Zr2Si [I4/mcm], substitutional Ru on the Si site, 1-in-8 replacement | GGA-PBEsol | energy of substitution 1.95 eV
CdCoOS [P4/nmm], (101) surface, 10.2 Å film | HSE (remark: doubtful) | electron affinity χ 4.00 eV
Ca3SiO [Imma], substitutional Pt on the Ca site (11-fold site), 1-in-18 replacement | DFT-LDA (remark: doubtful: it includes the strain energy of another functional's geometry) | energy of substitution 1.61 eV
MgIn2(001) slab [C2/c], 20.6 Å thin film | r2SCAN+D3(BJ) | WF 3.92 eV
TiNbMo2 [F-43m], neutral Ti-on-Mo antisite (next to 4 Mo and 4 Ti), 32-atom cell, from the pure elements | r2SCAN+SOC | defect formation enthalpy ΔH_f 0.18 eV
RuCoAl2 [Pmm2] | OFR2 | density of states within about 0.4 eV of the Fermi energy 0.600 states/eV per atom
Sc2S2Te(010) slab [Immm], 7.6 Å thin film | r²SCAN | electron affinity χ 4.13 eV
VWMoGe6 [Fmm2] | r²SCAN | density of states within about 0.2 eV of the Fermi energy 0.366 states/eV per atom
Ca2Pt7CuP3 [I-4m2], neutral Pt vacancy (site 3 of 4), 26-atom supercell | r2SCAN+SOC | density of states within about 0.4 eV of the Fermi energy 0.411 states/eV per atom
Au5Zn2 [C2/c], (001) surface, 11.0 Å film | r²SCAN | mean NN distance 2.616 Å | vertical distance between the film's topmost and bottommost nuclei 9.381 Å | smallest interatomic separation 2.541 Å
MgZr9In2 [P4/mmm], neutral In vacancy, 24-site supercell, all Δμ = 0 relative to the elemental phases | SOGGA11 (remark: doubtful: it includes the strain energy of another functional's geometry) | defect formation enthalpy ΔH_f 3.22 eV
La2PdSi3 [P6/mmm], substitutional As on the Si site, 1-in-12 replacement | optB88-vdW | density of states within about 0.4 eV of the Fermi energy 0.411 states/eV per atom